compound & space group & system & method & remark & highest optical phonon frequency at Γ [1/cm] \\
\hline
Cl$_{3}$Sc & Pm-3m & - & GGA-PBEsol & without LO-TO splitting & 256 \\
Au$_{2}$KRbSSe & Amm2 & +1% biaxial strain parallel to (001), zero out-of-plane strain & GGA-PBEsol & without LO-TO splitting & 327 \\
Ga3AlSb4 & Amm2 & +2.4% uniaxial strain along [001], other dimensions held & SOGGA & without LO-TO splitting & 316 \\
Al$_{2}$Bi$_{3}$GaH$_{3}$Rb$_{3}$ & R3 & +3% axial strain in the [1-100] direction & r²SCAN & without LO-TO splitting & 1615 \\
MgP$_{2}$Zr & R-3m & - & PET-OMAD-S (machine-learned potential) & without LO-TO splitting & 318 \\
In2B2N3As & Pmm2 & - & r²SCAN & without LO-TO splitting & 876 \\
C$_{4}$NbSi$_{2}$W & P3m1 & - & GGA-PBEsol & without LO-TO splitting & 807 \\
AgAuCl$_{4}$ & C2/c & (001)-plane biaxial strain: -1% & HSE06+D3(BJ) & without LO-TO splitting & 367 \\
Al$_{2}$LaSi$_{2}$ & P-3m1 & (0001)-plane biaxial strain: +3% & HISS & without LO-TO splitting & 356 \\
AlNbTi & P6$_{3}$/mmc & sheared by +2.4% between the [11-20] and [1-100] axes & MACE-MPA-0 (machine-learned potential) & without LO-TO splitting & 351 \\
Br$_{2}$NbTe$_{2}$ & P-1 & - & r2SCAN+D3(BJ) & without LO-TO splitting & 267 \\
Ag$_{2}$PbTe$_{4}$Zn & I-42m & pressurized to 1 GPa & GGA-PBEsol & without LO-TO splitting & 191 \\
Be2Cd2STe3 & Pmm2 & - & BLYP+D4 & without LO-TO splitting & 493 \\
AlIn$_{2}$N$_{4}$Y & Cmmm & - & SevenNet-0 (machine-learned potential) & without LO-TO splitting & 575 \\
AgSn$_{2}$Y & P4/mmm & lattice parameters set to MgYSn$_{2}$ values & r²SCAN & without LO-TO splitting & 173 \\
Au$_{7}$Ga & Fm-3m & - & GGA-PBEsol & without LO-TO splitting & 158 \\